Within HSE06+BSE, GaAlB2N4 in R3m is found to have an EB of the lowest-lying direct exciton of 0.435 eV, an E_opt (first bright exciton) of 4.405 eV and a refractive index at 589 nm including excitonic effects of 2.227.
Ca2MgTeS2 in C2/c was studied in PBEsol, where its reciprocal of the direction-averaged inverse hole effective mass equals 0.460 m_e, its VRH shear modulus G equals 34.25 GPa, its Hill-averaged Young's modulus equals 84.91 GPa, its highest Γ-point phonon frequency of the simulation cell equals 309.7 cm-1, its ν (Hill average) equals 0.240 and its longitudinal wave velocity of the polycrystalline aggregate equals 5.382 km/s.